{"compound": "Ga-doped antipolar orthorhombic Pbca Hf0.25Zr0.75O2 with 6.25% Ga on the cation sites and 1.56% charge-compensating O vacancies on the O sites", "system": "fully relaxed, single Zr23Hf7Ga2O63 SQS", "method": "r²SCAN+rVV10", "remark": "not checked against measurements", "smallest pseudocubic lattice constant [Å]": 5.014, "middle pseudocubic lattice parameter [Å]": 5.075, "longest pseudocubic lattice constant [Å]": 5.229}
{"compound": "2H-WSe2", "space_group": "P6_3/mmc, No. 194", "system": "Se vacancy defect (VSe), overall spin moment 0 μB when the defect charge is 0, 1 μB when it is -1", "method": "HISS + one-dimensional multiphonon theory with HSE06 coupling", "remark": "from an extrapolated curve; such values missed their lab check badly, and real capture can be far faster", "direct non-radiative multiphonon capture cross-section for electrons at 300 K, defect initially in charge state 0 [cm²]": 4.2e-18}
{"compound": "a free-standing (-111) film of 6 cation layers cut from monoclinic (P21/c) Hf0.5Zr0.5O2", "system": "Hf and Zr in alternate planes, with 2 H2O taken up on each face, doped with 1 Ti for Hf per 44 Å² cell, dopants in the outermost cation layer at the face with the higher vacuum level before doping", "method": "r²SCAN+rVV10", "remark": "not checked against measurements", "dopant formation energy with rutile TiO2 as source and monoclinic HfO2 as sink [eV per Ti]": 0.166}
{"compound": "LaSi2", "space_group": "I4_1/amd, No. 141", "system": "antisite mixing between the sublattices, S_LRO = 0.74, versus 1 for the ordered crystal and 0 for random site occupancy", "method": "DFT (PBEsol)", "remark": "from only two cells; the lattice partly rebuilt itself on relaxing; a cell changed shape, which a film might not allow; not fully relaxed", "calculated density [g/cm³]": 5.00, "relative volume difference from the pristine crystal with the same number of sites (uncertain by 0.5 percentage points or more) [%]": 2.7}